Simulation summary

Calculations on an O atom (neighbours Zn at 1.91 Å (which has 4 O), Zn at 2.04 Å (4 O), In at 2.18 Å (6 O), In at 2.25 Å (5 O)) in amorphous InGaZnO4 of low density (5.53 g/cm³) (defect-free, quenched sample 1) with DFT (r2SCAN) (remark: not checked against measurements; a learned potential made the glass) yield an O 1s binding energy shift without final-state effects, relative to the O average in the defect-free film of -0.31 eV.